Simulation summary

Crystal  Symmetry  Case  measured  Functional  Remark  Result
CrSr$_3$N$_3$  P6$_3$/m, no. 176  (0001) slab, film 5.3 angstroms in thickness  -  PBE  doubtful  theoretical lowest direct band-gap energy E$_{dir}$ 0.460 eV
CrZrHfN$_3$  P3m1, no. 156  neutral interstitial hydrogen, pure-element reservoirs, 24-atom supercell  -  LDA  doubtful: it includes the strain energy of another functional's geometry  E$_{form}$ 1.01 eV
Pb$_3$Se$_2$Te  C2/m, no. 12  substitutional arsenic on the selenium site (site 2 of 2), doped with 8.33% arsenic  -  LDA  -  lattice constant a 18.93 Å; b 4.341 Å; length of lattice vector c 8.684 Å; average of the 6 shortest interatomic distances from the doping site 2.951 Å; volume change per atom -0.627 %
Cd$_6$SSe$_5$  Cm, no. 8  substitutional bromine on the selenium site (site 4 of 5), 1-in-15 replacement  -  PBE  -  theoretical max. energy gap near E$_F$ 0.527 eV; theoretical occupied-unoccupied gap 0.000 eV
Bi$_4$AuSn$_4$Cu  C2, no. 5  -  -  PBE+D3(BJ)  -  electronic DOS in a window of about ±0.2 eV centered on the Fermi energy 0.512 states/eV per atom
MoTiS$_2$Se$_2$  P3m1, no. 156  substitutional antimony on the selenium site (next to 3 Ti), 1-in-8 replacement  -  LDA  doubtful: it includes the strain energy of another functional's geometry  energy of substitution 1.28 eV
3C-Ag  -  -  -  WC  -  electronic DOS in a window of about ±0.4 eV centered on the Fermi energy 0.278 states/eV per atom
Zn$_2$PdTi  P4/mmm, no. 123  -  -  PBEsol  -  V/N 14.3 Å^3/atom
ScGaO$_3$  C2/m, no. 12  (0 0 1) slab, film 11.7 angstroms in thickness  -  PBE  -  mean NN distance 1.892 Å; film thickness measured between the outermost atomic centers 10.59 Å; smallest interatomic separation 1.822 Å
YAlO3  R-3c  -  -  GW (G₀W₀@PBEsol)  -  theoretical bandgap energy 7.24 eV
Co2Zn11  I-43m  Ga substituting for Zn (site 1 of 3), 1 in 22  -  PBEsol  doubtful  electronic DOS in a window of about ±0.4 eV centered on the Fermi energy 0.360 states/eV per atom
SnGeSi$_{14}$  Cm, no. 8  -  -  GFN1-xTB (tight binding)  doubtful: the gap is so narrow that the bands may be inverted  m$_h$* (harmonic average over directions) 0.267 m₀
BiSbBr6  R3  Si substituting for Bi, 1 in 4  -  HSE06@PBE  doubtful  total magnetization of the cell 1 μB
Pb$_2$Au$_4$AsP$_2$Sb  Cm, no. 8  -  -  PBEsol  doubtful: the cell and its end members may not have kept one structure  energy of mixing ΔE$_{mix}$ (reference states: Au$_4$Pb$_2$P$_3$Sb and Au$_4$Pb$_2$As$_3$Sb, both in space group Cm) -0.537 meV/atom
W$_2$Nb$_2$ZrTa  Pmma, no. 51  -  -  PBEsol  -  electronic DOS in a window of about ±0.4 eV centered on the Fermi energy 0.599 states/eV per atom
CdAg$_3$  P6$_3$/mmc, no. 194  (0001) slab, film 9.6 angstroms in thickness  -  r2SCAN  doubtful  electronic DOS in a window of about ±0.2 eV centered on the Fermi energy 0.307 states/eV per atom
wurtzite AlN  -  (10-10) slab, film 10.7 angstroms in thickness  AlN (P63mc): ionisation energy 9.5 eV (air-exposed epitaxial film, unchanged after sputter and anneal, synchrotron ARUPS)  LDA  -  ionisation energy 5.90 eV
Ir$_3$CoSi$_4$  Pm, no. 6  -  -  rSCAN  -  electronic DOS in a window of about ±0.4 eV centered on the Fermi energy 0.328 states/eV per atom
Ga$_6$Te$_5$Se  -  sheet  -  revPBE+D3(BJ)  doubtful  ionisation energy 5.15 eV
Cs2CdClF3  Immm  -  -  LDA  doubtful: it includes the strain energy of another functional's geometry  energy of mixing ΔE$_{mix}$ (reference states: Cs$_2$CdCl$_4$ and Cs$_2$CdF$_4$, both in space group I4/mmm) 87.66 meV/atom
C49 TiSi$_2$  -  (0 0 1) slab, film 5.4 angstroms in thickness  -  PBE  -  mean NN distance 2.490 Å; film thickness measured between the outermost atomic centers 3.784 Å; smallest interatomic separation 2.375 Å
tetragonal SrTiO3  I4/mcm  -  SrTiO3 (perovskite, Pm-3m): formation enthalpy -397 kcal/mol (298 K)  rSCAN  doubtful: it includes the strain energy of another functional's geometry  formation energy -3.49 eV/atom
Pd$_2$LaSb$_2$  P4/nmm, no. 129  neutral antimony vacancy (4-fold site), cell size N$_{atoms}$ = 30  -  r2SCAN  -  electronic DOS in a window of about ±0.4 eV centered on the Fermi energy 0.414 states/eV per atom
Sr$_5$Si$_3$  I4/mcm, no. 140  neutral silicon vacancy (8-fold site), cell size N$_{atoms}$ = 32  -  PBEsol  -  average outward movement of the atoms coordinating the defect site 0.096 Å; max. displacement of host atoms 0.155 Å